| crystal | space group | system | theory | result | experiment |
|---|---|---|---|---|---|
| In2AlNAs2(100) | I-4m2 | 5.9 Å film | HSEsol | calculated smallest direct gap 0.568 eV | - |
| ordered AlP0.5Sb0.5(110) | I-42d | 4.1 Å film | HSE12 | calculated smallest direct gap 2.797 eV | - |
| RhPoBr | C2/m | - | HSE12 | calculated smallest direct gap 1.735 eV | - |
| Ag2InBS4 | I-4 | (100) surface, 11.1 Å film | DFT-HSE06 | calculated smallest direct gap 2.429 eV | - |
| scheelite strontium tungsten oxide(101) | I4_1/a | 14.8 Å film | HISS | calculated smallest direct gap 6.866 eV | - |
| Ag2TlAsS4(010) | I222 | 6.8 Å film | HISS | calculated smallest direct gap 2.917 eV | - |
| scandium sesquitelluride(010) | C2/m | 18.2 Å film | HSEsol | calculated smallest direct gap 0.967 eV | - |
| red copper oxide(100) | Cmcm | 7.4 Å film | r2SCAN+D4 | calculated smallest direct gap 1.196 eV | bulk Cu2O (cubic, Pn-3m): band gap = 2.17 eV (298 K) |
| BaCa2Br6 | P-31m | - | DFT-r2SCAN | calculated smallest direct gap 5.450 eV | - |
| α-zirconium(II) iodide | - | - | HSE06+D3 | calculated smallest direct gap 0.774 eV | band gap = 0.1 eV (α (β-MoTe2 type), approximate, electrical) |
| 1T-HfS2 | P-3m1 | sheet, 2 layers | PBE0@PBE | calculated smallest direct gap 3.753 eV | - |
| ZrGeO4 | I41/a | - | DFT-PBEsol | calculated smallest direct gap 4.011 eV | - |
| YAgS2(100) | C2 | 13.3 Å film | DFT-HSE06 | calculated smallest direct gap 2.734 eV | - |
| YScCSe(11-20) | R3m | 3.6 Å film | EV93 | calculated smallest direct gap 1.270 eV | - |
| MgCd2STe2 | Cm | (010) surface, 11.0 Å film | DFT-HSE06 | calculated smallest direct gap 2.629 eV | - |
| InGa2Al3P6(100) | C2 | 5.9 Å film | N12-SX | calculated smallest direct gap 1.269 eV | - |
| NaPoSe2(110) | I4_1/amd | 8.4 Å film | DFT-HSE06 | calculated smallest direct gap 0.794 eV | - |
| PbSn2Se2Te | P3m1 | (11-20) surface, 6.5 Å film | DFT-PBEsol | calculated smallest direct gap 0.563 eV | - |
| ordered In0.75Ga0.25Te0.125Se0.875 | Cm | 2D form, 2 layers | HSE12 | calculated smallest direct gap 2.126 eV | - |
| orthorhombic TlO4Cl(100) | - | 9.3 Å film | HISS | calculated smallest direct gap 6.986 eV | - |
| PbSnTe2 | R-3m | (11-20) surface, 11.2 Å film | DFT-HSE06 | calculated smallest direct gap 0.454 eV | - |
| CaTi2WO8 | C2/m | (100) surface, 10.5 Å film | HSEsol+SOC | calculated smallest direct gap 3.321 eV | - |
| NaGaO2 | - | (010) film, about 7 Å thick, with K for the outermost Na | HISS | calculated smallest direct gap 4.838 eV | - |
| In2AlAs2Sb(010) | Cm | 8.6 Å film | DFT (LDA) | calculated smallest direct gap 1.045 eV | - |
| Ba2ThCu2S5 | C2/m | - | DFT-HSE06 | calculated smallest direct gap 1.981 eV | - |
| La4CoCl5(010) | C2/m | 8.7 Å film | DFT-HSE06 | calculated smallest direct gap 0.605 eV | - |
| BiSO3F | P2_1/m | - | HSEsol+SOC | calculated smallest direct gap 3.253 eV; hole mass (harmonic mean over directions) 0.852 m_e | - |
| Ra2PbTeO6 | Fm-3m | - | DFT-HSE06 | calculated smallest direct gap 4.153 eV; hole mass (harmonic mean over directions) 0.568 m_e | - |
| BiGaO3 | Pnma | - | DFT-HSE06 | calculated smallest direct gap 4.355 eV | - |
| Tl2S2Te | Cmc21 | - | DFT-HSE06 | calculated smallest direct gap 1.141 eV | - |
| rhombohedral strontium monouranate(11-20) | - | 3.9 Å film | r2SCAN+D3(BJ)-ATM | calculated smallest direct gap 2.474 eV | - |
| ordered Si0.5Ge0.5O2(010) | Cmmm | 6.1 Å film | r2SCAN+rVV10 | calculated smallest direct gap 3.101 eV | - |